Compound; Space group; System; Method; Remark; Result
C6H5I2N; P2_12_12_1, #19; -1% biaxial strain in the (010) plane; r2SCAN+D3(BJ); doubtful; electron effective mass m* 2.14 m_e
Cs2AgAuS2; Ama2; -; optB88-vdW; doubtful: it includes the strain energy of another functional's geometry; energy measured from that of the P-6m2 ordering with an unlike-pair fraction of 0% 4.366 meV per atom
TiInBr6 (titanium indium bromide); R-3, #148; -; MVS; -; electronic density of states near the Fermi level (within about 0.2 eV) 0.496 states/eV per atom
Ta3Fe intermetallic; Pm-3n, #223; -; r2SCAN; -; "electronic density of states near the Fermi level (within about 0.2 eV) 0.688 states/eV per atom; shear modulus (VRH average) 95.91 GPa; Hill Young's modulus EH 252.4 GPa; stiffness matrix element C11 446.7 GPa; stiffness matrix element C12 119.5 GPa; stiffness matrix element C44 66.06 GPa"